Task: estimate the r2SCAN meta-GGA result for Fe7Ir (P4/mmm).
Answer: free-carrier plasma energy without interband screening 5.15 eV, minimum unscreened plasma energy over polarizations 5.06 eV, lowest plasmon energy 16.13 eV, localized surface plasmon resonance quality factor −ε1/ε2 at 633 nm 0.10, percentage of solar radiation absorbed by an opaque slab 39 % and fraction of daylight transmitted by a 10-nm-thick film 22 %

Task: estimate the r²SCAN+rVV10 result for monoclinic BaPd2Bi2 (No. 11).
Answer: free-carrier plasma energy without interband screening 3.95 eV, minimum unscreened plasma energy over polarizations 2.33 eV, lowest plasmon energy 10.67 eV, localized surface plasmon resonance quality factor −ε1/ε2 at 633 nm 0.52, percentage of solar radiation absorbed by an opaque slab 43 % and fraction of daylight transmitted by a 10-nm-thick film 52 %

Q: What does r2SCAN meta-GGA give for orthorhombic La2InN (No. 63)?
A: The free-carrier plasma energy without interband screening is 3.16 eV, the minimum unscreened plasma energy over polarizations is 1.94 eV, the lowest plasmon energy is 11.81 eV, the percentage of solar radiation absorbed by an opaque slab is 48 %, the fraction of daylight transmitted by a 10-nm-thick film is 26 % and the spectral width of the hyperbolic regime is 0.00 eV.

Task: estimate the r2SCAN meta-GGA result for tetragonal CrNiIr2 (No. 139).
Answer: free-carrier plasma energy without interband screening 5.82 eV, minimum unscreened plasma energy over polarizations 5.41 eV, localized surface plasmon resonance quality factor −ε1/ε2 at 633 nm 0.13, percentage of solar radiation absorbed by an opaque slab 30 %, fraction of daylight transmitted by a 10-nm-thick film 12 % and spectral width of the hyperbolic regime 0.00 eV

Q: What does r²SCAN+rVV10 give for anti-CdCl2-type Y2C?
A: The free-carrier plasma energy without interband screening is 2.50 eV, the minimum unscreened plasma energy over polarizations is 1.73 eV, the lowest plasmon energy is 8.51 eV, the percentage of solar radiation absorbed by an opaque slab is 62 %, the fraction of daylight transmitted by a 10-nm-thick film is 46 % and the spectral width of the hyperbolic regime is 0.00 eV.

Task: estimate the r2SCAN meta-GGA result for Y8P3NTe4 (R-3m).
Answer: free-carrier plasma energy without interband screening 3.00 eV, minimum unscreened plasma energy over polarizations 1.79 eV, lowest plasmon energy 16.09 eV, percentage of solar radiation absorbed by an opaque slab 64 %, fraction of daylight transmitted by a 10-nm-thick film 50 % and spectral width of the hyperbolic regime 0.00 eV

Q: What does r2SCAN meta-GGA give for orthorhombic CaLaPtGa (No. 38)?
A: The free-carrier plasma energy without interband screening is 3.30 eV, the minimum unscreened plasma energy over polarizations is 2.72 eV, the lowest plasmon energy is 12.31 eV, the localized surface plasmon resonance quality factor −ε1/ε2 at 633 nm is 0.63, the percentage of solar radiation absorbed by an opaque slab is 40 % and the fraction of daylight transmitted by a 10-nm-thick film is 41 %.

Task: estimate the r2SCAN meta-GGA result for trigonal Zr3TiAs2P2 (No. 156).
Answer: free-carrier plasma energy without interband screening 2.77 eV, minimum unscreened plasma energy over polarizations 2.03 eV, lowest plasmon energy 18.90 eV, percentage of solar radiation absorbed by an opaque slab 46 %, fraction of daylight transmitted by a 10-nm-thick film 26 % and spectral width of the hyperbolic regime 0.00 eV

Q: What does r²SCAN+U+rVV10 give for orthorhombic Cs2CoBr4Cl2 (No. 71)?
A: The free-carrier plasma energy without interband screening is 1.70 eV, the lowest plasmon energy is 1.48 eV, the spectral width of the transmission window above the plasmon is 1.02 eV, the percentage of solar radiation absorbed by an opaque slab is 77 %, the fraction of daylight transmitted by a 10-nm-thick film is 94 % and the mean ε2 over 800–2500 nm (interband only, no Drude term) is 4.5.

Q: What does r2SCAN meta-GGA give for tetragonal YRh4ZnIn2 (No. 123)?
A: The free-carrier plasma energy without interband screening is 3.52 eV, the minimum unscreened plasma energy over polarizations is 3.40 eV, the lowest plasmon energy is 12.68 eV, the percentage of solar radiation absorbed by an opaque slab is 47 %, the fraction of daylight transmitted by a 10-nm-thick film is 25 % and the spectral width of the hyperbolic regime is 0.00 eV.

Q: What does r²SCAN+rVV10 give for rhombohedral NiPdTe6 (No. 148)?
A: The free-carrier plasma energy without interband screening is 4.20 eV, the minimum unscreened plasma energy over polarizations is 3.76 eV, the lowest plasmon energy is 17.52 eV, the localized surface plasmon resonance quality factor −ε1/ε2 at 633 nm is 0.57, the percentage of solar radiation absorbed by an opaque slab is 27 % and the fraction of daylight transmitted by a 10-nm-thick film is 16 %.

Task: estimate the r2SCAN meta-GGA result for tetragonal CaHfNbIr2 (No. 119).
Answer: free-carrier plasma energy without interband screening 3.38 eV, minimum unscreened plasma energy over polarizations 3.30 eV, lowest plasmon energy 13.08 eV, percentage of solar radiation absorbed by an opaque slab 51 %, fraction of daylight transmitted by a 10-nm-thick film 36 % and spectral width of the hyperbolic regime 0.00 eV

Task: estimate the r2SCAN meta-GGA result for monoclinic Cu4Ag2Au5 (No. 12).
Answer: free-carrier plasma energy without interband screening 7.81 eV, minimum unscreened plasma energy over polarizations 7.49 eV, localized surface plasmon resonance quality factor −ε1/ε2 at 633 nm 1.8, percentage of solar radiation absorbed by an opaque slab 21 %, fraction of daylight transmitted by a 10-nm-thick film 46 % and spectral width of the hyperbolic regime 0.00 eV

Task: estimate the r2SCAN meta-GGA result for hexagonal Ca5Al5Sn (No. 187).
Answer: free-carrier plasma energy without interband screening 2.57 eV, lowest plasmon energy 12.27 eV, percentage of solar radiation absorbed by an opaque slab 43 %, fraction of daylight transmitted by a 10-nm-thick film 21 %, spectral width of the hyperbolic regime 0.00 eV and mean ε2 over 800–2500 nm (interband only, no Drude term) 30

Task: estimate the r2SCAN meta-GGA result for orthorhombic ScMnNi (No. 74).
Answer: free-carrier plasma energy without interband screening 3.48 eV, minimum unscreened plasma energy over polarizations 3.13 eV, lowest plasmon energy 13.94 eV, localized surface plasmon resonance quality factor −ε1/ε2 at 633 nm 0.24, percentage of solar radiation absorbed by an opaque slab 41 % and fraction of daylight transmitted by a 10-nm-thick film 25 %

Task: estimate the r2SCAN meta-GGA result for hexagonal YFeNi4 (No. 187).
Answer: free-carrier plasma energy without interband screening 3.81 eV, minimum unscreened plasma energy over polarizations 3.64 eV, lowest plasmon energy 12.87 eV, localized surface plasmon resonance quality factor −ε1/ε2 at 633 nm 0.27, percentage of solar radiation absorbed by an opaque slab 35 % and fraction of daylight transmitted by a 10-nm-thick film 20 %